First-principles data

According to PBEsol ΔSCF on HSE06 geometries, a Ge atom (bonded to 4 Si at 2.39 to 2.40 Å; 3.8 Å from the defect's centre; 0.7 Å into the Si0.5Ge0.5 from the interface) at a Si vacancy (charge -1; spin moment 1 μB; 3.5 Å into the Si0.5Ge0.5 from the interface) in a stack of pseudomorphic Si0.5Ge0.5 on Si(001) (remark: atoms' shifts narrowly missed their lab check; one small model of the interface; the mean of any spin-split line) has a Ge 2p XPS peak shift towards higher binding energy from the mean peak position inside defect-free Si0.5Ge0.5 of -0.35 eV.
According to HSE06 ΔSCF on r²SCAN geometries, a defect pair of substitutional silicon and the lithium interstitial in α-germanium (at the measured lattice, charge +1, atom: Ge with 3 Ge at 2.44 to 2.50 Å, 1 Si at 2.45 Å and 1 Li at 2.53 Å, 2.4 Å from the defect) (remark: such values missed their lab check; one k-point can split like atoms by about 0.3 eV) has a Ge 2p core-level binding energy shift from the defect-free crystal of 0.35 eV.